Calculated properties

* MgS$_{2}$Zn (Pna2$_{1}$): an optimally tuned hybrid (PBE-based, with a spin-orbit correction) calculated E$_{g}$,dir − E$_{g}$,fund (OT hybrid functional) 0.00 eV
* normal spinel magnesium aluminium oxide: an optimally tuned hybrid (PBE-based) calculated E$_{g}$,dir − E$_{g}$,fund (OT hybrid functional) 0.01 eV, SR exact-exchange weight from optimal tuning 36.1 %, spread of the WF selected for tuning 0.85 Å²
* CaMg$_{2}$P$_{2}$ (P$\bar{3}$m1): an optimally tuned hybrid (PBE-based) calculated E$_{g}$,dir − E$_{g}$,fund (OT hybrid functional) 1.13 eV, SR exact-exchange weight from optimal tuning 26.6 %, spread of the WF selected for tuning 3.02 Å²
* Al$_{2}$GeN$_{4}$Zn (Pmn2$_{1}$): an optimally tuned hybrid (PBE-based, with a spin-orbit correction) calculated E$_{g}$,dir − E$_{g}$,fund (OT hybrid functional) 0.00 eV
* Cd2SnSiP4 (I-4): an optimally tuned hybrid (PBE-based, with a spin-orbit correction) calculated E$_{g}$,dir − E$_{g}$,fund (OT hybrid functional) 0.00 eV
* InSiTe$_{3}$ (P$\bar{3}$1m): an optimally tuned hybrid (PBE-based, with a spin-orbit correction) calculated E$_{g}$,dir − E$_{g}$,fund (OT hybrid functional) 0.39 eV
* Br$_{8}$Na$_{6}$Sr (Fm$\bar{3}$m): an optimally tuned hybrid (PBE-based, with a spin-orbit correction) calculated E$_{g}$,dir − E$_{g}$,fund (OT hybrid functional) 0.00 eV
* Ca$_{2}$Ge$_{3}$O$_{8}$ (C2/m): an optimally tuned hybrid (PBE-based, with a spin-orbit correction) calculated E$_{g}$,dir − E$_{g}$,fund (OT hybrid functional) 0.32 eV
* tetragonal zirconium oxide sulfide (P4/nmm): an optimally tuned hybrid (PBE-based, with a spin-orbit correction) calculated E$_{g}$,dir − E$_{g}$,fund (OT hybrid functional) 0.00 eV